{"compound": "ScOF", "space_group": "R-3m", "system": "(0001) surface", "method": "r2SCAN+rVV10", "ionization energy [eV]": 7.84}